Formula & Symmetry & Method & Remark & ΔH_mix relative to Au₃Mg₄ (I4/mmm) and Au₃Cu₄ (I4/mmm) [meV per atom] \\
\hline
orthorhombic Au₆Mg₅Cu₃ & Amm2 & DFT-PBEsol & doubtful: the cell and its end members may not have kept one structure & -6.531 \\